First-principles data

sinoite (disilicon dinitride oxide), silicon-site bismuth (Bi_Si), charge -2, spin 1/2, about C1 symmetry, nucleus: Bi with 1 O at 2.08 Å and 1 N at 2.24 Å, part of the defect and with the most spin / hybrid DFT (HSE06) (remark: this charge is never the stable one; the isotropic part lacks core polarization) / ²⁰⁹Bi isotropic hyperfine coupling constant A_iso: -1491 MHz / b for ²⁰⁹Bi (A∥ = a + 2b): 792 MHz
diamond cubic silicon, complex formed by bismuth at a substitutional site and carbon at a substitutional site (Bi_Si–C_Si), charge 0, spin 1/2, about C3v symmetry, nucleus: Bi with 1 C at 2.60 Å and 3 Si at 2.65 Å, part of the defect, 2.6 Å from the atom with the most spin / hybrid DFT (HSE06) (remark: the isotropic part lacks core polarization) / ²⁰⁹Bi isotropic hyperfine coupling constant A_iso: 7239 MHz / b for ²⁰⁹Bi (A∥ = a + 2b): 26.8 MHz